DFT results

Crystal & Symmetry & Case & Method & Remark & Highest-frequency Γ mode without LO–TO splitting [cm^-1] \\
\hline
In2Al & I4/mcm & - & r2SCAN & without LO-TO splitting & 349 \\
GaB$_{4}$As$_{3}$PSb & P1 & under uniaxial strain of -0.8% in the [100] direction & r2SCAN & without LO-TO splitting & 695 \\
ordered Cd$_{0.25}$Zn$_{0.75}$S & P$\bar{4}$m2 & - & r2SCAN & without LO-TO splitting & 328 \\
MgZn5S6 & P3m1 & - & PBEsol & without LO-TO splitting & 400 \\
Te2Se & P63mc & - & rVV10 & without LO-TO splitting & 180 \\
LuNi$_{2}$Si$_{2}$ & I4/mmm & under uniaxial strain of +1% in the [100] direction & PET-OMat-S (machine-learned potential) & without LO-TO splitting & 436 \\
Hf2SnS4Se2 & P3m1 & - & SevenNet-l3i5+D3(BJ) (machine-learned potential) & without LO-TO splitting & 327 \\
Ca$_{3}$GaN$_{3}$ & P4/mmm & - & r2SCAN & without LO-TO splitting & 825 \\
ZrCo$_{3}$Si$_{2}$ & P6/mmm & - & HSE06 & without LO-TO splitting & 493 \\
LaPtIrGe$_{2}$ & I$\bar{4}$m2 & - & PBEsol & without LO-TO splitting & 252 \\
HfSn$_{2}$PtS$_{8}$ & C2/m & (100) plane strained biaxially by +1.5% & PBEsol & without LO-TO splitting & 330 \\
Sc$_{2}$HfInC & P4/mmm & under uniaxial strain of +1.5% in the [110] direction & MACE-MPA-0 (machine-learned potential) & without LO-TO splitting & 369 \\